Simulation summary

We ran r2SCAN+rVV10 on the band of the Si-B stretch of BH2 bonded to Si (mixed with the motion of the slab's own bonds; one mode per cell) at the reacting site after the step BH3(g) → BH2* + H* (at two bonded surface atoms (bare Si and bare Si)) on otherwise H-passivated (110) surface of Si (1.3 nm² cell) (remark: the product may have lower forms) and found that its harmonic wavenumber is 674 cm-1 and its harmonic wavenumber with D in place of H is 626 cm-1.